Calculated properties

compound  case  functional  remark  mean C 1s BE shift vs. defect-free bulk in the initial-state approximation (2 atoms 2.4 Å from the defect centre, lower-valued of 2 groups at this distance) [eV]  initial-state ΔEB(C 1s) w.r.t. perfect crystal (one atom at r = 2.4 Å from defect center, higher-valued of 2 site types at this r) [eV]  C 1s XPS binding energy shift from the pristine host (initial-state approximation, one atom 3.0 Å away from the defect center) [eV]
4H-SiC  vacancy-Cl pair (Vac(Si)–Cl(C)), 4H polytype, charge -1, on the Si site with 4 C at 1.88 to 1.89 Å and the C site with 4 Si at 1.88 to 1.90 Å  r2SCAN  such values missed their lab check  -2.05  -1.92  -0.36